Simulation summary

At the r2SCAN+rVV10 level, a surface Ge atom (bonded to H and 3 Ge; 1.6 Å below the adsorbate-free surface's top heavy atom) beside reacted SiH2Cl2 (split into Cl2H2OSi (with OH from the slab, with no bond to the surface) and H (on Ge)) on Ge(100)-(2×1), with one OH and one H on each dimer, and every OH on the same side of the row (coverage 0.78 per nm²) (remark: other products may be lower) shows a bond length Ge-H of 1.53 Å, a shortest bond length Ge-Ge of 2.44 Å and a longest bond length Ge-Ge of 2.49 Å.